Ba2In7Ge in P-4m2 by DFT-r2SCAN -> net magnetic moment 0.0 μB/atom